| Crystal | Case | Functional | Remark | Result |
|---|---|---|---|---|
| gas-phase dissociative ionization e⁻ + GeMe2Cl → GeMeCl + CH3⁺ + 2 e⁻ | - | PBE0-D3(BJ)//ωB97X-D3(BJ) | not checked against measurements | thermochemical threshold energy at 0 K 11.76 eV |
| the gas-phase reaction GeH3(NEtMe) → GeH2 + HNEtMe | - | PBE0-D3(BJ) | not checked against measurements | reaction enthalpy at 298 K 149.5 kJ/mol; reaction entropy at 298 K and 1 bar 158 J/(mol K) |
| cubic zinc-blende (F-43m) Al0.67Sc0.33N with 12.5% O on the anion sublattice and compensating cation vacancies on 4.17% of cation sites | σ = 0, single SQS configuration, Al30Sc16N42O6 | r2SCAN+rVV10 | not checked against measurements | lattice constant a 4.515 Å |
| clean Cu(111) | ordered monolayer of the thiol C8H18S (R-SH → RS* + ½ H2, R = octyl), 2-molecule cell, 5.21 molecules/nm² | rev-vdW-DF2 | not checked against measurements | work function of the uncoated surface 5.07 eV |